compound, space group, system, method, remark, result
O vacancy near the interface of SiO2 on a Si0.75Ge0.25(110) layer strained to the Si lattice, -, "5.1 Å deep in the a-SiO2 layer measured from interface 1, bonded to 2 Si", r²SCAN, one site in one model; shallow levels aren't counted, stable charge state for E_F from E_V to E_C in Si0.75Ge0.25 0.00 e
theta-aluminum oxide, -, "N(i) diffusion, path: the lowest for long-range travel along one line, charge -3", HSE, a rival form or path lies close; not checked against measurements, "volume of migration, defined as +∂E_m/∂p -4.5 Å^3; dE_m/dε for in-plane biaxial strain, (001) plane (ε > 0 in tension) 118 meV/%; strain coefficient of the migration energy under uniaxial tension along [100] 147 meV/%"
4H-silicon carbide, "P63mc, No. 186", "Ga–Cl defect pair (GaSi–ClC), 4H polytype, charge +1, spin 1/2, on the hexagonal site of C and the hexagonal site of Si, about Cs symmetry, nucleus: Si with 3 C at 1.83 Å, 1 Cl at 2.47 Å and 3 Si at 2.62 to 2.63 Å, with the most spin", HSE, the isotropic part lacks core polarization, isotropic hyperfine constant a(²⁹Si) -114 MHz; b(²⁹Si) (A∥ = a + 2b) -46.1 MHz
a-In–Ga–Zn–O with cation ratio In:Ga:Zn = 10:1:1, -, "In atom (bonded to 5 O at 2.01 to 2.33 Å), defect-free, melt-quenched sample 6", LAK on r2SCAN geometries, "such values missed their lab check, which had only other elements; a learned potential made the glass", C_Q(¹¹⁵In) -436 MHz